Calculated properties

At the MVS level, Mn4Ru3Al (Immm) shows a net magnetic moment μ of 1.6 μB per atom. At the hybrid DFT (HSE06) level, orthorhombic HfNiSi3 (Cmmm) shows a formation energy per atom of -0.6 eV/atom. At the hybrid DFT (HSE06) level, hexagonal Cs4RbKBi2 (P-62m) shows an atomic volume of 55 A^3/atom. According to WC, MgZnSe2 (I-42d) has a formation energy per atom of -0.9 eV/atom. At the r2SCANh level, rhombohedral Ag3TiF7 (R3m) shows a calculated lowest direct bandgap of 2.955 eV and a median optical transition energy E_med of 9.110 eV. At the r2SCAN+D3(BJ) level, BaSr2Ca3 (P4/mmm) (-1% biaxial strain in the (100) plane) shows an atomic volume of 50 A^3/atom. According to HISS, Ta7CrAu4 (I4mm) has a calculated E_g of 0.0 eV. At the DFT-PBEsol level, tetragonal Nb2Co5NiAl4 (I4/mmm) shows an atomic volume of 12 A^3/atom. At the DFT-PBEsol level, rhombohedral Ba2CoAl (R3m) (remark: without LO-TO splitting) shows a top zone-centre optical mode of 289 1/cm. At the DFT (r2SCAN) level, CsCl-type LaIn (Pm-3m) shows an atomic volume of 31 A^3/atom. At the TASK level, pyrite-type PtN2 ((001) biaxial strain, ε = +0.8%) shows an effective mass of electrons of 0.53 m0. According to DFT-PBEsol, monoclinic In2Si2S5O (Cm) has an effective mass of electrons of 0.51 m0.